Calculated properties

formula & symmetry & theory & cell volume per atom [A^3/atom] \\
\hline
orthorhombic NbSe$_{5}$ & Cmcm & rVV10 & 26 \\
Cs2K2Zn4Sb3P & Cm & GGA-PBEsol & 31 \\